First-principles data

| crystal | space group | case | theory | result |
|---|---|---|---|---|
| Pt2Co3Ni3 | P4mm | - | PBEsol | density 13.20 g/cc; average distance from each atom to its closest neighbor 2.533 angstrom; a-axis lattice constant 3.599 angstrom; cell length c 7.214 angstrom; mean Pt-site bond distance (CN = 12) 2.547 angstrom |
| Hf3Ti2N5 | R-3m | +2% [0001] uniaxial strain, lateral dimensions fixed | PBE | density of states N(E) averaged over approximately EF ± 0.2 eV 0.372 states/eV per atom; E_strained − E_unstrained 5.673 meV/atom; axial stress under uniaxial loading (tensile positive) 8.506 GPa |
| ZrTi3O8 | P2/m | +3% biaxial strain in the (100) plane, other dimensions held | PBEsol | orientationally averaged effective hole mass (harmonic average) 2.248 m_e |
| La2RuAlO6 | I4/m | -2.4% uniaxial strain along [001] | MACE-MPA-0 (machine-learned potential) | average volume per atom 11.9 Å^3/atom |